compound	symmetry	case	functional	remark	result	experiment
C54-TiSi₂	-	(001) surface, 4.2 Å thick layer	LDA	-	surface energy 2.16 J m⁻²	-
chalcopyrite BeSnAs₂	-	-	PET-MAD-S 1.6 (machine-learned potential)	-	volume per atom 22.3 Å^3/atom	-
NiAs-type SnCu	P63/mmc	(10-10) surface, 3.6 Å film	PBEsol	-	surface energy 0.82 J m⁻²	-
β-Si₃N₄	-	O_N (site 2 of 2), 12.5% O substitution	PBEsol	-	lattice constant a 7.744 Å; cell length c 2.896 Å; mean distance between the dopant and its 3 nearest neighbours 1.819 Å; volume change per atom 2.514 %	-
trigonal InGaNAs	P3m1	-	PET-OMat-S (machine-learned potential)	-	C44 26.56 GPa	-
rhombohedral AgAl	R3̄m	(112̄0) surface, 8.8 Å thick layer	PBE+D3(BJ)	-	calculated band gap 0.00 eV	-
tetragonal Mn₂ZnAl	P4/mmm	(110) surface, 3.8 Å thick layer	PBEsol	-	average nearest-neighbor distance 2.561 Å; distance between the top and bottom atomic planes of the slab 2.138 Å; separation of the closest pair of atoms 2.555 Å	-
AlB2-type ZrB₂	-	Ta_Zr, substitution level 1/8	r2SCAN	-	near-Fermi-level density of states (DOS, window half-width ≈ 0.4 eV) 0.137 states/eV per atom	-
monoclinic Ba₂LaSbO₆	C2/m	(010) surface, 12.1 Å thick layer	rev-vdW-DF2	-	IP 5.11 eV	-
MnP-type WP	-	-	PET-MAD-S 1.6 (machine-learned potential)	-	formation energy per atom -0.39 eV atom⁻¹	-
FeAl₂O₄ spinel	-	-	PBE	-	lattice constant a 8.208 Å	a = 8.15 Å (hercynite, spinel, 298 K, X-ray diffraction)
orthorhombic LaSn₄	Cmcm	-	PBE	-	volume per atom 29.0 Å^3/atom	-
trigonal MoSTe	P3̄m1	Se_Te, substitution level 1/8	PW91	-	calculated electronic gap between occupied and empty levels 0.048 eV	-
α-PbO2-type TiO₂	-	(100) surface, 11.3 Å thick layer	PBEsol	-	CBM depth below vacuum 5.28 eV	TiO2 (phase not stated): electron affinity = 4 eV
trigonal TiNbCN	P3m1	-	SCAN	-	near-Fermi-level density of states (DOS, window half-width ≈ 0.4 eV) 0.265 states/eV per atom	-
orthorhombic FeCoF₄	Cmmm	-	RPBE	doubtful: the moment doesn't fit the electron count, so bands are partly filled on this k-mesh	largest atomic spin magnetic moment 3.724 μ_B	-